Computed values

Compound, Space group, System, Method, Remark, Result, measured
BaSi4O9, P321, "neutral O vacancy, site 3f at 0.53 0 0.5, O-rich", r²SCAN, -, defect formation energy without geometry optimisation 6.68 eV; change in net magnetic moment 0.0 μ_B, -
wurtz-stannite CdCu2Se4Si, -, "H_i center, under the most favorable growth conditions for the defect", r²SCAN with HSE06 band edges, -, defect formation enthalpy with the Fermi energy at midgap 1.83 eV, -
Ba3P3Sn(100) slab, P2_1/c, "terminated by Ba over SnP, from the bulk band edges", r²SCAN+rVV10, -, VBM depth below vacuum 3.10 eV, -
ferrous metasilicate, C2/c, -, r²SCAN+U, -, formation energy -2.48 eV atom⁻¹, FeSiO3 (phase not stated): formation enthalpy -1155 kJ/mol (298 K)
lithium orthoantimonate, P2/c, "Sb_Li center, 2e site, x = 0, y = 0.07, z = 0.25, in the growth limit that most favours the defect", r²SCAN with HSE06 band edges, further charges may be stable, defect formation energy at the valence band maximum (q = +4) -8.56 eV; defect formation energy at the valence band maximum (q = +3) -5.87 eV; defect formation energy at the valence band maximum (q = +2) -3.79 eV, -
CdHgTe2, Cm, -, r²SCAN+rVV10, -, cell volume per atom 34.7 Å3/atom, -
TiMnIrGe, F-43m, "(110) surface, ending in TiMnIrGe over TiMnIrGe", r²SCAN, -, work function 4.48 eV, -
AsIrSb, P2_1/c, "Si_As center, under the most favorable growth conditions for the defect", r²SCAN with HSE06 band edges, -, defect formation energy at the valence band maximum (q = 0) 0.93 eV; defect formation energy at the valence band maximum (q = -1) 0.93 eV, -